Computed values

Task: estimate the MACE-MPA-0 (machine-learned potential) result for SrSn5 [P6/mmm, no. 191].
Answer: lowest zone-center optical phonon frequency (negative if imaginary) 41.63 1/cm

Task: estimate the SevenNet-l3i5 (machine-learned potential) result for Na2YBiO4 [P2/m, no. 10].
Answer: lowest zone-center optical phonon frequency (negative if imaginary) 62.26 1/cm

Task: estimate the EAM (force field) result for FePtNi2 [P4/mmm, no. 123].
Answer: lowest zone-center optical phonon frequency (negative if imaginary) 149.2 1/cm

Task: estimate the hybrid DFT (HSE06) result for AgF [P6_3/mmc, no. 194] (remark: doubtful: it relaxed to a cell whose proportions differ from the given one's by over 8%).
Answer: lowest zone-center optical phonon frequency (negative if imaginary) 59.72 1/cm

Task: estimate the DFT (r2SCAN) result for Ba2SeH2 [P-3m1, no. 164] (at 4 gigapascals).
Answer: lowest zone-center optical phonon frequency (negative if imaginary) 79.11 1/cm, average high-frequency dielectric constant 4.292, static refractive index n(0) averaged over directions 2.072 and optical anisotropy Δn (ne − no) -0.006

Q: What does DFT-PBEsol give for Hg2MgSe2Te [Immm, no. 71]?
A: The lowest zone-center optical phonon frequency (negative if imaginary) is 33.59 1/cm.

Task: estimate the DFT (r2SCAN) result for CaSn2Sb [P4/mmm] (-4.5% biaxial strain in the (001) plane).
Answer: lowest zone-center optical phonon frequency (negative if imaginary) 40.82 1/cm

Q: What does hybrid DFT (HSE06) give for LaGaCO [R-3m, no. 166]?
A: The lowest zone-center optical phonon frequency (negative if imaginary) is 79.28 1/cm.

Q: What does DFT-PBEsol give for NbPd2Al [P4/mmm]?
A: The lowest zone-center optical phonon frequency (negative if imaginary) is 116.6 1/cm, the phonon contribution to the basal-plane electrical resistivity at room temperature is 13.32 uOhm cm, the c-axis electron-phonon resistivity at room temperature is 19.38 uOhm cm, the dimensionless electron–phonon coupling λel-ph is 0.416 and the electronic mean free path at room temperature is 7.598 nm.

Task: estimate the optB88-vdW result for Ti3Te2Se [R32] (on the lattice of Zr3Te2Se).
Answer: lowest zone-center optical phonon frequency (negative if imaginary) 37.67 1/cm

Task: estimate the PET-MAD-S 1.6 (machine-learned potential) result for Na2In2S3Se [C2, no. 5] (fixed Ag2In2S3Se cell).
Answer: lowest zone-center optical phonon frequency (negative if imaginary) 41.81 1/cm

Q: What does DFT-PBEsol give for 2H-YCuO2 [P63/mmc] (at 2.5 GPa)?
A: The lowest zone-center optical phonon frequency (negative if imaginary) is 32.32 1/cm, the average κL at room temperature is 13.24 W/m-K, the in-plane (⊥ c) lattice thermal conductivity at room temperature is 13.34 W/m-K, the phonon thermal conductivity along the c-axis at room temperature is 13.05 W/m-K and the orientation-averaged phonon thermal conductivity at room temperature for isotopically pure material is 13.39 W/m-K.

Q: What does DFT-PBEsol give for Ti3Ta3C4N2 [P4mm, no. 99]?
A: The lowest zone-center optical phonon frequency (negative if imaginary) is 87.87 1/cm.

Q: What does hybrid DFT (HSE06) give for Ga4PN2Sb [Pm, no. 6]?
A: The lowest zone-center optical phonon frequency (negative if imaginary) is 67.79 1/cm.

Q: What does r²SCAN+D3(BJ) give for SO3 [P2_1/c, no. 14] ((010) biaxial strain, ε = +1%)?
A: The lowest zone-center optical phonon frequency (negative if imaginary) is 44.85 1/cm.

Task: estimate the DFT (r2SCAN) result for La2NbAsO8 [I-4m2, no. 119].
Answer: lowest zone-center optical phonon frequency (negative if imaginary) 81.80 1/cm, average high-frequency dielectric constant 3.564, static refractive index n(0) averaged over directions 1.888 and optical anisotropy Δn (ne − no) 0.150

Q: What does r²SCAN+D3(BJ) give for Pt5Se6Te4 [P3m1, no. 156] ([11-20] axis strained uniaxially by +1.5%)?
A: The lowest zone-center optical phonon frequency (negative if imaginary) is 21.80 1/cm.

Task: estimate the DFT (r2SCAN) result for Rh3Pt3Au2Zn4 [I4/mmm, no. 139] ([001] axis strained uniaxially by -2.4%).
Answer: lowest zone-center optical phonon frequency (negative if imaginary) 67.83 1/cm

Task: estimate the DFT-PBEsol result for Y2RuTe [R-3m].
Answer: lowest zone-center optical phonon frequency (negative if imaginary) 91.81 1/cm

Task: estimate the DFT-PBEsol result for CdZn3Se4 [R3m, no. 160].
Answer: lowest zone-center optical phonon frequency (negative if imaginary) 33.04 1/cm

Q: What does DFT-PBEsol give for Ir4Mg4AlB [C2/m, no. 12]?
A: The lowest zone-center optical phonon frequency (negative if imaginary) is 80.93 1/cm.

Q: What does DFT (LDA) give for Cs3SeO4H [P-43m, no. 215]?
A: The lowest zone-center optical phonon frequency (negative if imaginary) is 17.04 1/cm, the average high-frequency dielectric constant is 2.987, the static refractive index n(0) averaged over directions is 1.728 and the optical anisotropy Δn (ne − no) is 0.000.

Task: estimate the vdW-DF3-opt1 result for TiV3 [P4/mmm, no. 123].
Answer: lowest zone-center optical phonon frequency (negative if imaginary) 63.13 1/cm

Q: What does hybrid DFT (HSE06) give for MgRuAl [Pmmm]?
A: The lowest zone-center optical phonon frequency (negative if imaginary) is 152.9 1/cm.